Calculated properties

Q: What does PBEsol give for the (11-20) surface of BaPtSb [P-6m2] (9.1 Å film)?
A: The average nearest-neighbor distance is 2.833 angstrom, the separation of the film's two opposite outermost atomic planes is 7.323 angstrom and the shortest nearest-neighbor distance is 2.567 angstrom.